First-principles data

According to PBEsol, In6As3Sb2P (space group P31m, trigonal) (remark: doubtful) has a shear modulus (Hill average) of 21.71 GPa, a Young's modulus (Hill average) of 57.16 GPa, a Poisson's ratio (Hill average) of 0.317, a Vickers hardness (empirical estimate) of 3.278 GPa, a longitudinal speed of sound in a polycrystal of 3.823 km/s and a transverse speed of sound in a polycrystal of 1.980 km/s.

According to RPBE, a (0001) thin film of Ag (thickness t ≈ 7 Å) has a work function of 4.38 eV.

At the MACE-MPA-0 (machine-learned potential) level, GeSc2Te4 (space group I-4m2, tetragonal) shows a volume of 29.6 Å³ per atom.

At the HSE06@PBE level, a freestanding sheet of 1T-SnSe2 (2 layers thick) shows an electron affinity of 5.14 eV. Measurements on SnSe2 (P-3m1) find an electron affinity of 5.18 eV (n-type).

At the PBEsol level, the (110) tetragonal SiS2 surface (space group I-42d, tetragonal) (5.7 Å thick film) shows a computed band gap of 2.12 eV.

At the PBEsol level, Sb_{Bi}⁰ (next to 1 Se and 5 Te) in a sheet of Bi3SbSeSTe4 (20-atom host supercell, chemical potentials taken from the elemental phases) shows a defect formation energy of 0.21 eV.

According to PBE, CsKTeCl6 (space group F-43m, cubic) has a highest zone-centre vibration of the computed cell of 275.8 cm⁻¹ and a hole mass (harmonic mean over directions) of 2.463 m_e.

At the PBEsol level, Sr4SeS3 (space group Pm-3m, cubic) (remark: doubtful: it includes the strain energy of another functional's geometry) shows an energy of mixing from SrSe and SrS in the Fm-3m structure of 11.03 meV/atom.

According to PBE, the (110) antifluorite Rb2Se surface (23.0 Å thick film) has an ionization potential of 3.37 eV.

At the rSCAN level, Al substituting for Si in willemite-II Si3N4 (space group I-43d) (8.33% Al) shows a net spin moment of the cell of 1 μB and a largest spin moment on one atom of 0.071 μB.

At the PET-MAD-S 1.6+D3(BJ) (machine-learned potential) level, InGaSSe (space group R3m, rhombohedral) (remark: without LO-TO splitting) shows a top optical phonon of 308 cm⁻¹.

According to PBE+D3(BJ), Ga3Al2As4P (space group Cm) has a mean electron mass of 0.08 electron masses.

According to MS2, Si2GeO6 (space group C222) has a computed band gap of 5.12 eV.

At the HSEsol level, Hf2ZrTiO8 (space group Pmm2, orthorhombic) shows a computed widest gap near the Fermi level of 3.521 eV and a computed gap between filled and empty levels of 3.521 eV.

At the r2SCAN+D3(BJ) level, α-HgI2 (space group P4_2/nmc, tetragonal) shows a hole mass (harmonic mean over directions) of 0.504 m_e. When HgI2 (phase not stated) is measured, the hole mass is 1.025 m_e (in the basal plane, polaron mass, at 5 K or lower, cyclotron resonance).

At the PBE level, the (010) surface of WMoGe2Si2 (space group Amm2) (7.0 Å film) shows a mean distance to the nearest neighbour of 2.558 Å, a distance between the film's outermost nuclei of 5.034 Å and a shortest distance between two atoms of 2.515 Å.

At the PET-MAD-S 1.6 (machine-learned potential) level, CuInAl (space group Fmmm, orthorhombic) shows a volume of 16.9 Å³ per atom.

At the PBEsol level, Ta_{Hf} in ZrHfO4 (space group P-4m2, tetragonal) (substituted fraction x = 1/4) (remark: doubtful) shows a substitution energy of 3.69 eV.

According to SevenNet-0 (machine-learned potential), the (11-20) surface of HgSnCO (space group R3m) (7.2 Å film) has a surface energy of 0.59 J/m².

At the PBE level, the (001) face-centered cubic Ru surface (3.7 Å thick film) (remark: doubtful) shows a density of states within about 0.2 eV of the Fermi level of 1.975 states/eV per atom.

At the PBEsol level, a (001) thin film of AuAl (~12 Å thick, outermost Al replaced by Sn) shows a density of states within about 0.2 eV of the Fermi level of 0.376 states/eV per atom.

According to PBE+D3(BJ), Ga2AlIn3P4As2 (space group Cm, monoclinic) (remark: doubtful: it includes the strain energy of another functional's geometry) has an energy of mixing from GaAl2P2As and GaIn2P2As in the Cm structure of 7.241 meV/atom.

According to PBEsol, Pt_{Te}⁰ in a sheet of Pt2Se3Te (24 atoms per supercell) has a height between the outermost atoms of 7.487 Å, a mean outward shift of the defect site's first shell of neighbours of -0.092 Å and a largest shift of a host atom of 0.188 Å.

According to PBE, a sheet of SnBiSbTe4 (remark: doubtful) has an electron affinity of 4.25 eV.